compound & space group & case & functional & result & experiment \\
\hline
CrNi3Tl2Se4 & P-4m2 & uniaxially strained by -0.5% along [001] & PBE & density of states N(E) averaged over approximately EF ± 0.2 eV 0.921 states/eV per atom; degree of spin polarisation around EF 39.61 %; maximum local spin moment 2.802 Bohr magnetons & - \\
VMoSe3Te & - & 2D slab & PBEsol & density of states N(E) averaged over approximately EF ± 0.2 eV 0.675 states/eV per atom & - \\
nickel & Fm-3m & - & PBE & density of states N(E) averaged over approximately EF ± 0.2 eV 1.667 states/eV per atom; average band velocity magnitude at EF 2.849 10⁵ m/s; degree of spin polarisation around EF -79.02 %; G_VRH 93.18 GPa; Young's modulus (Voigt–Reuss–Hill average) 240.8 GPa; elastic stiffness c11 269.8 GPa & shear modulus 76 GPa (fcc), Young's modulus 207 GPa (bulk), C11 245 GPa (single crystal, 300 K) \\
Ba2Sn3 & Immm & biaxially strained by -0.8% in the (010) plane & PBEsol & density of states N(E) averaged over approximately EF ± 0.2 eV 0.576 states/eV per atom; total energy per atom referenced to zero strain 0.914 meV atom⁻¹; average in-plane normal stress (+ tensile, − compressive) -0.520 GPa & - \\